{"compound": "O'3-NaMnO2", "method": "r²SCAN+U", "theoretical bandgap energy [eV]": 2.2}
{"compound": "Ca1 H1 I1 O4", "space_group": "P1, no. 1", "method": "DFT-r2SCAN", "theoretical bandgap energy [eV]": 3.9}
{"compound": "Ac1 H1 Si2", "space_group": "P3m1, no. 156", "method": "DFT-r2SCAN", "theoretical bandgap energy [eV]": 0.0}
{"compound": "Cl1 La1 O5 Te2", "space_group": "Amm2, no. 38", "method": "DD-r²SCANH with spin-orbit coupling", "theoretical bandgap energy [eV]": 4.7}
{"compound": "beryllium boride (BeB2)", "space_group": "R3m, no. 160", "method": "DFT-PBEsol", "theoretical bandgap energy [eV]": 0.0}
{"compound": "ferroelectric LiNbO3", "space_group": "R3c", "experiment": "optical gap = 3.78 eV (ferroelectric, direct, optical absorption)", "method": "DFT-HSE06", "theoretical bandgap energy [eV]": 5.0}
{"compound": "CsHIF7", "space_group": "P-1", "method": "DFT-r2SCAN", "theoretical bandgap energy [eV]": 5.4}
{"compound": "F2 O2 Tl1 V1", "space_group": "P21, no. 4", "method": "DFT-HSE06", "theoretical bandgap energy [eV]": 2.6}
{"compound": "Ti3O4F2", "space_group": "P4/mmm", "method": "DFT-PBEsol", "theoretical bandgap energy [eV]": 0.0}
{"compound": "As2 O7 Tl4", "space_group": "P-3m1, no. 164", "method": "G0W0 with spin-orbit coupling", "theoretical bandgap energy [eV]": 4.2}
{"compound": "sodium titanium oxide (Na2Ti3O7)", "space_group": "P21/m, no. 11", "experiment": "optical gap = 3.7 eV (pristine, undoped, UV-vis diffuse reflectance)", "method": "DFT-HSE06", "theoretical bandgap energy [eV]": 4.8}
{"compound": "RbFeZnAs2", "space_group": "I-4m2", "method": "DFT-HSE06", "theoretical bandgap energy [eV]": 0.9}
{"compound": "AcGaO3", "space_group": "Pm-3m", "method": "DFT-HSE06", "theoretical bandgap energy [eV]": 5.0}
{"compound": "Hg2 S3 Se1 Sr2", "space_group": "Pm, no. 6", "method": "DFT-HSE06", "theoretical bandgap energy [eV]": 3.0}
{"compound": "radium thorium oxide (RaThO3)", "space_group": "P4/mbm, no. 127", "method": "DFT-HSE06", "theoretical bandgap energy [eV]": 4.7}
{"compound": "F6 Mg1 Si1", "space_group": "R-3, no. 148", "method": "r²SCAN+rVV10", "theoretical bandgap energy [eV]": 9.1}